First-principles data

ZrGe2CuN [No. 123] by DFT (r2SCAN) → lowest optical phonon at the zone centre (negative if imaginary) -339.3 cm⁻¹
Cs3OI [No. 221] by MACE-MPA-0 (machine-learned potential) → energy of formation -1.29 eV per atom
HfRuCoP2 [I-4m2] by AM05 → density of states within about 0.2 eV of the Fermi level 0.435 states/eV per atom
BP [No. 194] by DFT (r2SCAN) → density of states within about 0.2 eV of the Fermi level 0.236 states/eV per atom, mean Fermi velocity 11.24 10⁵ m/s, energy relative to the zinc blende structure 1357 meV/atom
Sc2Se3 [R-3c] by DFT (PBEsol) → energy of formation -1.67 eV per atom
Sc2Ru3Pt [No. 166] by hybrid DFT (HSE06) → bulk modulus 205 GPa
Sr3Ca5As4 [No. 5] by SOGGA → lowest optical phonon at the zone centre (negative if imaginary) 30.42 cm⁻¹
SrPd2SiP [No. 107] by PET-OMAD-S (machine-learned potential) → volume 17.5 Å³ per atom
AlPS2Se2 [No. 1] by r²SCAN+SOC → energy of formation -0.59 eV per atom
WVSiGe3 [Cm] by DFT (r2SCAN) → resistivity at 300 K 19.3 μΩ cm
PbB2SiO6 [No. 148] by DFT (r2SCAN) → volume 10.4 Å³ per atom
HfTiN2O [No. 107], +1.6% biaxial strain in the (110) plane by hybrid DFT (HSE06) → calculated smallest direct gap 2.411 eV